Calculated properties

The band of the Si-O stretch of OH bonded to Si (one mode per cell) at the reacting site after the step O-H* + HfCl4 → O-HfCl3* + HCl on α-cristobalite SiO2(101) with 2.4 OSiMe3 and 2.4 OH per nm² (1.6 nm² cell) was studied in r2SCAN+rVV10 (remark: such values missed their lab check in r2SCAN+rVV10; one of several forms of this termination; the product may have lower forms), where its harmonic wavenumber equals 963 cm-1 and its harmonic wavenumber with D in place of H equals 943 cm-1.